DFT results

We ran r2SCAN+rVV10 on C6H11N3 (C2/c) and found that its H–N nearest-neighbor distance is 1.04 Å, its C–H nearest-neighbor distance is 1.09 Å and its C–N nearest-neighbor distance is 1.31 Å.
We ran r2SCAN on the 193Ir Mössbauer spectrum of Ba2IrPdAl4 (Amm2) and found that its iridium isomer shift referenced to metallic iridium is 1.02 mm/s.
We ran r2SCAN+rVV10 on AlNb4Te8 (R3m) and found that its mean atomic volume is 27.1 Å^3/atom.
We ran r2SCAN+rVV10 shifted to the HSE06 gap on FrTlCl3 (R-3) and found that its computed optical absorption onset relative to Eg is 0.64 eV, its optical absorption edge at 10 μm⁻¹ (direct transitions only) is 2.24 eV, its direct optical absorption coefficient α at λ = 589 nm is 0.00 per μm and its photovoltaic efficiency limit of a 0.5 μm film from direct optical transitions is 11.6 %.
When Mg7Bi3N2 (Cmmm) is calculated with r2SCAN+rVV10, the D(EF) with spin-orbit interaction is 0.23 per eV per atom.
When SrRuO4Cl (P-1) is calculated with r2SCAN, the effective mass of electrons at an angle of 3° to the crystallographic a axis is 3.4 m0, the me* at 16° from [01−1] is 8.9 m0 and the me* at 22° from [011] is 28 m0.
We ran r2SCAN on LaTiGe (P4/nmm) and found that its La 5d orbital occupancy per atom is 2.2, its occupied La 5d band centre relative to EF is -1.61 eV, its La 4f orbital occupancy per atom is 0.1, its occupied La 4f band centre relative to EF is -1.22 eV, its Ti 3d orbital occupancy per atom is 2.8 and its occupied Ti 3d band centre relative to EF is -1.26 eV.
When YAgZn2 (Cmcm) is calculated with r2SCAN, the spectral width of the hyperbolic regime is 0.00 eV and the average interband ε₂ between 800 and 2500 nm is 35.
We ran r2SCAN on LaMgGe2 (Pnma) and found that its interband ε2 at 3 eV is 20 and its interband ε2 at 5 eV is 8.0.
We ran r2SCAN on Rb3Eu(PO4)2 (P-3m1) and found that its me* (DOS) is 5.2 m0, its effective density of states at the conduction band edge at 300 K is 3e+20 cm⁻³, its energy separation to the next conduction band of the same spin is 4.76 eV, its separation between Ec↑ and Ec↓ is 3.96 eV, its effective hole mass is 5.5 m0 and its valence band DOS mass is 6.6 m0.
We ran r2SCAN on Cr4ZnAlC2 (P-6m2) and found that its (ρλ)_max (worst transport axis) is 93.5 ×10⁻¹⁶ Ω m².
We ran r2SCAN on MgZn6Ga12 (R-3) and found that its mean atoms-in-molecules (AIM) basin volume for Mg is 6.7 Å^3, its mean atoms-in-molecules (AIM) basin volume for Zn is 16.4 Å^3 and its mean atoms-in-molecules (AIM) basin volume for Ga is 19.4 Å^3.
When Fe5Co2 (I4/mmm) is calculated with r2SCAN, the unscreened free-carrier plasma energy ħω_p is 6.27 eV, the minimum Drude plasma frequency over polarization directions is 6.08 eV, the lowest plasmon energy ħω_pl is 7.00 eV, the plasmonic figure of merit −ε′/ε″ at 633 nm is 0.07, the solar absorptance αs (opaque) is 39 % and the visible light transmission (VLT) through a 10 nm film is 24 %.
When MoN2F4 (P-1) is calculated with r2SCAN+U+rVV10, the B/G ratio is 1.98, the vl is 3.17 km/s, the shear sound velocity is 1.74 km/s, the mean sound speed is 1.94 km/s, the T_Debye is 231 K and the minimal lattice thermal conductivity (k_min) is 0.59 W/(m K).
When C16H4N4Cl4 (P-1) is calculated with r2SCAN+rVV10, the conduction-band effective mass is 4.10 m0.
Experiment gives ZnSb (rhombic, Pbca) a formation enthalpy of -19 kJ/mol (298 K). We ran r2SCAN+rVV10 on ZnSb (P-1) and found that its formation energy per atom is -0.03 eV atom⁻¹.